First-principles data

an optimally tuned hybrid (PBE-based, with a spin-orbit correction) predicts that chalcopyrite CuInTe2 has a min. direct gap minus Eg (optimally tuned hybrid DFT) of 0.00 eV. an optimally tuned hybrid (PBE-based, with a spin-orbit correction) gives monoclinic silver cadmium indium sulfide (AgCdInS3) in No. 8 a min. direct gap minus Eg (optimally tuned hybrid DFT) of 0.00 eV. an optimally tuned hybrid (PBE-based, with a spin-orbit correction) gives Cu2MgGeSe4 in Pmn21 a min. direct gap minus Eg (optimally tuned hybrid DFT) of 0.00 eV. an optimally tuned hybrid (PBE-based, with a spin-orbit correction) predicts that orthorhombic silver cadmium gallium telluride (AgCdGaTe3) in No. 20 has a min. direct gap minus Eg (optimally tuned hybrid DFT) of 0.00 eV. an optimally tuned hybrid (PBE-based) predicts that monoclinic K2NaBP2 in No. 12 has a min. direct gap minus Eg (optimally tuned hybrid DFT) of 0.10 eV, a tuned short-range exact-exchange mixing parameter of 28.7 % and a ⟨r²⟩ − ⟨r⟩² of the Wannier function used for tuning of 3.08 Å². an optimally tuned hybrid (PBE-based, with a spin-orbit correction) predicts that tetragonal ordered Mg0.5Cd0.5Se in No. 115 has a min. direct gap minus Eg (optimally tuned hybrid DFT) of 0.00 eV. an optimally tuned hybrid (PBE-based, with a spin-orbit correction) gives monoclinic rubidium mercury selenide (Rb4HgSe3) in No. 9 a min. direct gap minus Eg (optimally tuned hybrid DFT) of 0.00 eV. an optimally tuned hybrid (PBE-based, with a spin-orbit correction) predicts that orthorhombic sodium silver antimonide (Na2AgSb) in No. 63 has a min. direct gap minus Eg (optimally tuned hybrid DFT) of 0.06 eV.